{"compound": "gas-phase dissociative electron attachment e⁻ + Ru(chd)(CO)3 → Ru(chd)(CO)2⁻ + CO", "system": "chd: 1,3-cyclohexadiene", "method": "PBE0-D3(BJ)//ωB97X-D3(BJ)", "remark": "not checked against measurements", "thermodynamic threshold (T = 0 K) [eV]": 0.59}
{"compound": "dissociative electron attachment to gas-phase TaO(NH2)2 forming NH2⁻ and TaO(NH2)", "method": "B2GP-PLYP-D3(BJ)//ωB97X-D3(BJ)", "remark": "not checked against measurements", "thermodynamic threshold (T = 0 K) [eV]": 4.04}
{"compound": "gas-phase ion-pair formation e⁻ + AcOtBu → (CH3)3COC(O)CH2⁺ (rearranged) + H⁻ + e⁻", "system": "parent molecule: tert-butyl acetate", "method": "r2SCAN-D4//ωB97X-D3(BJ)", "remark": "not checked against measurements", "thermodynamic threshold (T = 0 K) [eV]": 11.23}
{"compound": "gas-phase dissociative ionization e⁻ + RuCpMe(CO)2 → RuCp(CO)2⁺ + CH3 + 2 e⁻", "method": "PBE0-D3(BJ)//ωB97X-D3(BJ)", "remark": "not checked against measurements", "thermodynamic threshold (T = 0 K) [eV]": 9.21}
{"compound": "gas-phase dissociative electron attachment e⁻ + NEt → H2CN + CH3⁻", "system": "parent molecule: ethylnitrene", "method": "ωB97M-V//ωB97X-D3(BJ)", "remark": "not checked against measurements", "thermodynamic threshold (T = 0 K) [eV]": 0.91}
{"compound": "gas-phase ion-pair formation e⁻ + Si(NH2)(OMe)2 → Si(OMe)2⁺ + NH2⁻ + e⁻", "method": "r2SCAN-D4//ωB97X-D3(BJ)", "remark": "not checked against measurements", "thermodynamic threshold (T = 0 K) [eV]": 10.31}
{"compound": "the gas-phase ion-pair formation e⁻ + ZnEt(OSiMe3) → ZnEt⁺ + OSiMe3⁻ + e⁻", "method": "B2GP-PLYP-D3(BJ)//ωB97X-D3(BJ)", "remark": "not checked against measurements", "thermodynamic threshold (T = 0 K) [eV]": 8.61}
{"compound": "reaction ZrCl2I(g) + e⁻ → ZrCl2⁺(g) + I⁻(g) + e⁻", "method": "r2SCAN-D4//ωB97X-D3(BJ)", "remark": "not checked against measurements", "thermodynamic threshold (T = 0 K) [eV]": 8.00}
{"compound": "the gas-phase dissociative electron attachment e⁻ + Si(iBu)Cl3 → Si(iBu)Cl2 + Cl⁻", "method": "B2GP-PLYP-D3(BJ)//ωB97X-D3(BJ)", "remark": "not checked against measurements", "thermodynamic threshold (T = 0 K) [eV]": 1.19}
{"compound": "gas-phase dissociative ionization e⁻ + Si(NMe2)2(OH) → Si(NMe2)2⁺ + OH + 2 e⁻", "method": "B2GP-PLYP-D3(BJ)//ωB97X-D3(BJ)", "remark": "not checked against measurements", "thermodynamic threshold (T = 0 K) [eV]": 10.83}
{"compound": "gas-phase negative ion formation via e⁻ + RuO3F2 → RuO2F2 + O⁻", "method": "ωB97M-V//ωB97X-D3(BJ)", "remark": "not checked against measurements; unsure, as CCSD(T) disagrees; spin-contaminated", "thermodynamic threshold (T = 0 K) [eV]": -0.03}
{"compound": "the gas-phase ion-pair formation e⁻ + VO2(OH) → VO(OH)⁺ + O⁻ + e⁻", "method": "r2SCAN-D4//ωB97X-D3(BJ)", "remark": "not checked against measurements; an electronic state is unsure", "thermodynamic threshold (T = 0 K) [eV]": 12.54}